DFT results

## amorphous InGaZnO₄, O atom (bonded to 1 In, 1 Ga and 1 Zn; 2.59 Å from the defect) at an O vacancy holding one H (charge +1; as H on metal; the missing O was bonded to 2 Ga and 1 Zn; nearest metals Ga at 1.8 Å, Zn at 2.0 Å, Ga at 2.8 Å, In at 2.9 Å and In at 3.4 Å)
LAK on r²SCAN geometries results
remark: such values missed their lab check; a learned potential made the glass; includes a lasting rearrangement of the glass
¹⁷O NMR quadrupolar coupling parameter C_Q: 4.76 MHz